Calculated properties

bare Mo(110) versus amorphous Si3N4 with 4.3 NH2 and 4.3 NH per nm², initial uptake of MoCl5 after the inhibitor trimethylamine (100 Pa; a layer with a one-molecule gap in each cell wherever it stays), precursor at 10 Pa by transition-state theory on rev-vdW-DF2//r2SCAN+rVV10 (no better than guessing on published processes) (remark: this method missed its lab check on sticking probabilities; first steps on ideal surfaces, not a film's selectivity; one patch of a glass that a learned potential made; the limits are for a further step that takes 1 s or no time; the slab has a lower form; this approach missed its lab check on selectivity; uptake on Mo(110) may be too high; uptake on Si3N4 may be too high) => lower limit of log10 of the uptake-rate ratio Mo(110)/Si3N4 at 550 °C 0.4, upper limit of the log10 uptake-rate ratio Mo(110)/Si3N4 at 550 °C 1.4